Simulation summary

Q: What does r²SCAN+SOC give for neutral interstitial N in tetragonal NbPt₁₂Zn₃ (P4/mmm) (simulation box of 32 atoms)?
A: The D(E) averaged from about 0.4 eV below to about 0.4 eV above E_F is 0.623 states/eV per atom.

Task: estimate the DFT (r2SCAN) result for a Te-on-Br substitution in tetragonal Br₂CdCl₂Rb₂ (I4/mmm) (1 out of 10).
Answer: total magnetization of the cell 1 μ_B and maximum local spin moment 0.549 μ_B

Task: estimate the vdW-DF-C09 result for a Ti-on-vanadium substitution in orthorhombic scandium orthovanadate (Cmcm) (1 out of 6) (remark: doubtful: it includes the strain energy of another functional's geometry).
Answer: ΔE_sub 1.09 eV

Q: What does MS-PBEl give for orthorhombic BiPd₁₄Pt (Amm2)?
A: The D(E) averaged from about 0.4 eV below to about 0.4 eV above E_F is 1.456 states/eV per atom.

Q: What does DFT-PBEsol give for a Pd-on-Ni substitution in L10 CuNi (1 out of 16)?
A: The ΔE_sub is -0.12 eV.

Task: estimate the rVV10 result for orthorhombic FeNS (Pmn2₁).
Answer: total magnetic moment per atom 0.26 Bohr magnetons per atom

Q: What does vdW-DF-C09 give for a Cl-on-Te substitution in rhombohedral ordered Cd₀.₇₅Zn₀.₂₅S₀.₇₅Te₀.₂₅ (R3m) (1 out of 4) (remark: doubtful: it includes the strain energy of another functional's geometry)?
A: The ΔE_sub is -0.70 eV.

Task: estimate the PBEsol+DMFT result for a Zn-on-Al substitution (next to 1 Al, 10 Fe and 3 Ga) in trigonal Al₄Fe₇Ga (P3̄m1) (1 out of 12).
Answer: largest persistent d-electron local moment in the paramagnet 1.393 μ_B and maximum equal-time d-shell moment 2.142 μ_B

Task: estimate the r²SCAN0 result for tetragonal Ag₃Cl₄Li (I4̄2m).
Answer: calculated VBM–CBM gap 4.34 eV

Q: What does optB88-vdW give for a Cu-on-Ni substitution in L21 AlNi₂V (1 out of 16) (remark: doubtful: it includes the strain energy of another functional's geometry)?
A: The ΔE_sub is 0.65 eV.

Task: estimate the MACE-MPA-0 (machine-learned potential) result for Pt8Cu3Ag (P-4m2) (remark: doubtful: the cell and its end members may not have kept one structure).
Answer: E_mix (ref. Pt₂Ag and Pt₂Cu, both Fd3̄m) -0.293 meV/atom

Task: estimate the DFT (r2SCAN) result for orthorhombic C₂NOZr₄ (Cmmm).
Answer: average distance between N and its 6 nearest neighbours 2.275 Å

Q: What does DFT (r2SCAN) give for a free-standing 2D crystal of monoclinic Cl₄ORuTl (C2/m) (number of layers: 2)?
A: The vacuum work function is 6.86 eV.

Q: What does HSEsol give for rhombohedral AgMg₄PdPt₂ (R3̄m)?
A: The D(E) averaged from about 0.4 eV below to about 0.4 eV above E_F is 0.285 states/eV per atom.

Task: estimate the BEEF-vdW result for tetragonal ordered CdSnSe₀.₂₅S₁.₂₅Te₀.₅ (I4mm).
Answer: D(E) averaged from about 0.4 eV below to about 0.4 eV above E_F 0.155 states/eV per atom

Task: estimate the hybrid DFT (HSE06) result for SrCa6 (R-3).
Answer: D(E) averaged from about 0.4 eV below to about 0.4 eV above E_F 1.091 states/eV per atom

Task: estimate the mBEEF result for a Ti-on-vanadium substitution in cubic aluminum orthovanadate (F4̄3m) (x_Ti = 12.5%).
Answer: total magnetization of the cell 1 μ_B and maximum local spin moment 0.165 μ_B

Q: What does rVV10 give for monoclinic PtSe₈Sn₂V (P2/m)?
A: The D(E) averaged from about 0.4 eV below to about 0.4 eV above E_F is 0.479 states/eV per atom, the spin polarisation in the vicinity of the Fermi level is 40.30 % and the maximum local spin moment is 1.394 μ_B.

Task: estimate the r²SCAN+SOC result for the (100) surface of Ta2Ge (Pnma) (6.8 Å film) (remark: doubtful: it includes the strain energy of another functional's geometry).
Answer: surface energy σ 3.06 J/m²

Q: What does DFT-PBEsol give for the (010) surface of monoclinic O₆SbScSr₂ (P2₁/c) (t_film = 5.7 Å)?
A: The E_vac − E_CBM is 2.52 eV.

Task: estimate the DFT (r2SCAN) result for rhombohedral CuLiNb₂Se₆ (R3).
Answer: E_mix (ref. CuNbSe₃ and LiNbSe₃, both R3̄) 5.008 meV/atom

Task: estimate the DFT (LDA) result for YScPd2 (P4/mmm).
Answer: D(E) averaged from about 0.2 eV below to about 0.2 eV above E_F 0.687 states/eV per atom and average Fermi velocity 5.474 10⁵ m/s

Task: estimate the rev-vdW-DF2 result for hexagonal AlC₂PV₄ (P6̄m2).
Answer: D(E) averaged from about 0.4 eV below to about 0.4 eV above E_F 0.520 states/eV per atom

Task: estimate the DD-r²SCANH result for an Ag-on-Cd substitution (site 2 of 2) in rhombohedral AlBiCd₂O₆ (R3) (1 out of 8).
Answer: calculated widest gap in the density of states around E_F 1.043 eV, calculated energy gap between occupied and unoccupied states 0.000 eV, total magnetization of the cell 1 μ_B and maximum local spin moment 0.432 μ_B